Computed values

## silver tin arsenide (AgSn<sub>2</sub>As<sub>3</sub>) [Cc]
DFT-HSE06 results
calculated band gap with spin-orbit coupling: 0.00 eV

## La<sub>6</sub>Sb<sub>2</sub>Te<sub>3</sub>S [C2/m]
DFT-HSE06 results
calculated band gap with spin-orbit coupling: 0.00 eV

## RhPdBi intermetallic [P4/nmm]
DFT-HSE06 results
calculated band gap with spin-orbit coupling: 0.00 eV

## NaPb2MnBr8 [P2/m]
r²SCAN+U+rVV10 results
calculated band gap with spin-orbit coupling: 0.00 eV

## Li<sub>6</sub>AuCd<sub>5</sub> intermetallic [Immm]
DFT-r2SCAN results
calculated band gap with spin-orbit coupling: 0.00 eV

## cesium gold hydride (Cs<sub>2</sub>Au<sub>3</sub>H<sub>6</sub>) [C2/m]
DFT-r2SCAN results
calculated band gap with spin-orbit coupling: 0.00 eV

## SrAgAuSn<sub>2</sub> intermetallic [I-4m2]
DFT-r2SCAN results
calculated band gap with spin-orbit coupling: 0.00 eV

## hafnium zirconium gallium nitride (Hf<sub>4</sub>Zr<sub>2</sub>Ga<sub>3</sub>N<sub>3</sub>) [C2/c]
DFT-r2SCAN results
calculated band gap with spin-orbit coupling: 0.00 eV

## YbCuSb [P63/mmc]
DFT-HSE06 results
calculated band gap with spin-orbit coupling: 0.00 eV

## gold tin arsenide (AuSn<sub>3</sub>As) [C2/m]
DFT-HSE06 results
calculated band gap with spin-orbit coupling: 0.00 eV

## SrCaCd<sub>2</sub>Pb<sub>2</sub> intermetallic [P3m1]
DFT-HSE06 results
calculated band gap with spin-orbit coupling: 0.00 eV

## ScAuGe [P-62m]
DFT-HSE06 results
calculated band gap with spin-orbit coupling: 0.00 eV

## La<sub>2</sub>Ir<sub>3</sub>AuGa<sub>4</sub> intermetallic [P-4m2]
DFT-r2SCAN results
calculated band gap with spin-orbit coupling: 0.00 eV

## Rh4PdPt4 [I4/mmm]
DFT-r2SCAN results
calculated band gap with spin-orbit coupling: 0.00 eV

## HfTi<sub>2</sub>Zn intermetallic [P4/mmm]
DFT-r2SCAN results
calculated band gap with spin-orbit coupling: 0.00 eV

## Hf<sub>2</sub>RhGa<sub>2</sub> intermetallic [C2/m]
DFT-r2SCAN results
calculated band gap with spin-orbit coupling: 0.00 eV

## MnPt3Zn4 [I4/mmm]
DFT-r2SCAN results
calculated band gap with spin-orbit coupling: 0.00 eV

## Co<sub>6</sub>Ni<sub>5</sub>Ir intermetallic [Cmmm]
DFT-r2SCAN results
calculated band gap with spin-orbit coupling: 0.00 eV

## Hf<sub>3</sub>CS<sub>3</sub> [P2<sub>1</sub>/m]
DFT-HSE06 results
calculated band gap with spin-orbit coupling: 0.00 eV

## IrGaSn<sub>3</sub> intermetallic [C2/m]
DFT-r2SCAN results
calculated band gap with spin-orbit coupling: 0.00 eV

## Ca<sub>2</sub>Au<sub>6</sub>GeSi [Pmmn]
DFT-r2SCAN results
calculated band gap with spin-orbit coupling: 0.00 eV

## TaRh<sub>6</sub>Be<sub>5</sub> intermetallic [Immm]
DFT-r2SCAN results
calculated band gap with spin-orbit coupling: 0.00 eV

## lanthanum bismuth sulfide (La<sub>6</sub>BiS<sub>4</sub>) [Cmcm]
r²SCAN+rVV10 results
calculated band gap with spin-orbit coupling: 0.00 eV

## Pt<sub>3</sub>Ga<sub>7</sub> intermetallic [Im-3m]
DFT-r2SCAN results
calculated band gap with spin-orbit coupling: 0.00 eV